When a T-phase (P42/nmc) HfO2 (101) film with 6 layers of metal ions and vacuum on both sides (indexing cell: 3.6 × 3.6 × 5.2 Å, surfaces: bare, defects per 45 Å² cell: 2 Al_Hf and 1 V_O, dopant position: outermost cation layer) is calculated with PBEsol on r2SCAN+rVV10 geometries (remark: not checked against measurements; the doped film is only metastable), the solution energy relative to corundum and monoclinic HfO2 is 0.477 eV per Al and the change in vacuum-level discontinuity on dopant incorporation (surface near the dopants minus remote surface) is 0.11 eV.